With vdW-DF-cx, we obtain for V2S3Se (P3m1, No. 156) a density of states within about 0.2 eV of the Fermi level of 0.549 states/eV per atom, a spin polarisation near the Fermi level of -41.07 % and a largest spin moment on one atom of 0.814 μB.
With TPSS, we obtain for Al2CuTi2 (I4mm, No. 107) a density of states within about 0.2 eV of the Fermi level of 0.659 states/eV per atom.
Calculations on rutile TaO2 with HSE yield a density of states within about 0.2 eV of the Fermi level of 0.246 states/eV per atom.
Calculations on MoTiN2 (P4/mmm, No. 123) with LDA yield a density of states within about 0.2 eV of the Fermi level of 0.570 states/eV per atom and a mean Fermi velocity of 5.520 10⁵ m/s.
Calculations on Sc3Sb2Se (Immm, No. 71) with LDA yield a density of states within about 0.2 eV of the Fermi level of 0.401 states/eV per atom.
Calculations on PdCoSi4 (R-3m, No. 166) with SCAN+rVV10 yield a density of states within about 0.2 eV of the Fermi level of 0.169 states/eV per atom.
With r²SCAN, we obtain for TcMgF6 (R-3, No. 148) (at 20 GPa) (remark: doubtful: two programs disagree under PBEsol) a density of states within about 0.2 eV of the Fermi level of 1.820 states/eV per atom.
Calculations on SnZn4Au5 (P4/mmm, No. 123) with HSE (remark: doubtful) yield a density of states within about 0.2 eV of the Fermi level of 0.233 states/eV per atom.
Calculations on InPd3 (Pm-3m, No. 221) (+1.6% uniaxial strain parallel to [111]) with LDA yield a density of states within about 0.2 eV of the Fermi level of 0.855 states/eV per atom and a mean Fermi velocity of 3.408 10⁵ m/s.
With SCAN, we obtain for Mn3NbTi2 (P4/mmm, No. 123) (-2.25% uniaxial strain parallel to [001]) (remark: doubtful: the k-mesh, or the interpolation on it, may be too coarse) a density of states within about 0.2 eV of the Fermi level of 0.934 states/eV per atom.
Calculations on FeMn (P4/mmm, No. 123) with r²SCAN+rVV10 (remark: doubtful) yield a density of states within about 0.2 eV of the Fermi level of 1.392 states/eV per atom and a mean Fermi velocity of 3.315 10⁵ m/s.
Calculations on ZrSeTe (C2/m, No. 12) (+1.6% uniaxial strain parallel to [010]) with rev-vdW-DF2 yield a density of states within about 0.2 eV of the Fermi level of 0.162 states/eV per atom, an energy relative to the unstrained cell of 1.510 meV/atom and a uniaxial stress, positive in tension of 1.167 GPa.
Calculations on In4NSb3 (P3m1, No. 156) with WC yield a density of states within about 0.2 eV of the Fermi level of 0.219 states/eV per atom.
Calculations on MoTaCr2C4 (Pmm2, No. 25) with WC yield a density of states within about 0.2 eV of the Fermi level of 0.493 states/eV per atom.
Calculations on V2MoN (P4/nmm, No. 129) with r²SCAN yield a density of states within about 0.2 eV of the Fermi level of 0.612 states/eV per atom, a shear modulus (Hill average) of 110.4 GPa, a Young's modulus (Hill average) of 290.6 GPa, an elastic constant C11 of 457.8 GPa, an elastic constant C12 of 186.2 GPa and an elastic constant C13 of 170.6 GPa.
With rMS-RPBEl, we obtain for TaAsTe (P4/nmm) (on the lattice of TaAsSe) a density of states within about 0.2 eV of the Fermi level of 0.756 states/eV per atom.
Calculations on Ba4SiGe3 (Cm, No. 8) (-1.6% uniaxial strain parallel to [010]) with r²SCAN yield a density of states within about 0.2 eV of the Fermi level of 0.285 states/eV per atom, an energy relative to the unstrained cell of 1.591 meV/atom and a uniaxial stress, positive in tension of -0.983 GPa.
Calculations on Nb3B4 (Immm) (+1.5% shear strain between [010] and [100]) with GGA-PBEsol yield a density of states within about 0.2 eV of the Fermi level of 0.287 states/eV per atom, an energy relative to the unstrained cell of 1.883 meV/atom and a shear stress of 3.923 GPa.
Calculations on Cd3Ru2Y (P6/mmm, No. 191) (at 20 GPa) with r²SCAN yield a density of states within about 0.2 eV of the Fermi level of 0.800 states/eV per atom.
With HISS, we obtain for Ag3Dy3Si2Ge (P-62m, No. 189) a density of states within about 0.2 eV of the Fermi level of 0.098 states/eV per atom, a spin polarisation near the Fermi level of 9.03 % and a largest spin moment on one atom of 5.046 μB.
Calculations on BaSc2FeO6 (R-3) with GGA-PBEsol yield a density of states within about 0.2 eV of the Fermi level of 0.551 states/eV per atom, a spin polarisation near the Fermi level of -100 % and a largest spin moment on one atom of 1.603 μB.
With LDA, we obtain for In2Cu2NiAuZr2 (P-4m2, No. 115) a density of states within about 0.2 eV of the Fermi level of 0.239 states/eV per atom.
Calculations on Pb5SiC4 (Cm, No. 8) with GAM yield a density of states within about 0.2 eV of the Fermi level of 0.390 states/eV per atom.
Calculations on NiCo2W (P4/mmm, No. 123) with vdW-DF-C09 (remark: doubtful: the average over energy may be far from the value at the Fermi level itself, and can even change the other way) yield a density of states within about 0.2 eV of the Fermi level of 0.531 states/eV per atom.